Computed values

At the DFT (PBE) level, a germanium-on-silicon substitution (9-fold site) in alpha-Ta5Si3 (x_Ge = 8.33%) shows an electronic DOS in a window of about ±0.4 eV centered on the Fermi energy of 0.369 states/eV per atom.